- PdBaNaH3 (P6_3/mmc): r²SCAN K/G 2.83, longitudinal elastic wave velocity (vl) 3.48 km/s, transverse elastic wave velocity vt 1.71 km/s, Debye-averaged speed of sound 1.92 km/s, Debye temperature TD 226 K, minimum lattice thermal conductivity 0.60 W/(m K)
- RhV12Si3 (Pmmm): r²SCAN (remark: metallic, and in good metals electrons carry most of the heat) K/G 2.08, longitudinal elastic wave velocity (vl) 7.39 km/s, transverse elastic wave velocity vt 4.00 km/s, Debye-averaged speed of sound 4.46 km/s, Debye temperature TD 566 K, minimum lattice thermal conductivity 1.6 W/(m K)
- thallic iodate (R-3): r2SCAN+rVV10 K/G 2.42, longitudinal elastic wave velocity (vl) 3.16 km/s, transverse elastic wave velocity vt 1.63 km/s, Debye-averaged speed of sound 1.83 km/s, Debye temperature TD 220 K, minimum lattice thermal conductivity 0.58 W/(m K)
- PtIrCo6 (P-6m2): r²SCAN (remark: metallic, and in good metals electrons carry most of the heat) K/G 2.64, longitudinal elastic wave velocity (vl) 5.28 km/s, transverse elastic wave velocity vt 2.65 km/s, Debye-averaged speed of sound 2.97 km/s, Debye temperature TD 388 K, minimum lattice thermal conductivity 1.1 W/(m K)
- schuetteite (trimercury dioxide sulfate) (P3_1): r²SCAN K/G 3.70, longitudinal elastic wave velocity (vl) 3.06 km/s, transverse elastic wave velocity vt 1.36 km/s, Debye-averaged speed of sound 1.54 km/s, Debye temperature TD 187 K, minimum lattice thermal conductivity 0.54 W/(m K)
- TmCr2Si2 (I4/mmm): r²SCAN (remark: metallic, and in good metals electrons carry most of the heat) K/G 1.51, longitudinal elastic wave velocity (vl) 5.45 km/s, transverse elastic wave velocity vt 3.23 km/s, Debye-averaged speed of sound 3.58 km/s, Debye temperature TD 419 K, minimum lattice thermal conductivity 1.0 W/(m K)
- Al3GaCa3 (C2/m): r²SCAN (remark: metallic, and in good metals electrons carry most of the heat) K/G 1.65, longitudinal elastic wave velocity (vl) 5.64 km/s, transverse elastic wave velocity vt 3.26 km/s, Debye-averaged speed of sound 3.62 km/s, Debye temperature TD 367 K, minimum lattice thermal conductivity 0.78 W/(m K)
- Ru2CaSi2 (I4/mmm): r²SCAN (remark: metallic, and in good metals electrons carry most of the heat) K/G 1.69, longitudinal elastic wave velocity (vl) 6.18 km/s, transverse elastic wave velocity vt 3.55 km/s, Debye-averaged speed of sound 3.94 km/s, Debye temperature TD 458 K, minimum lattice thermal conductivity 1.1 W/(m K)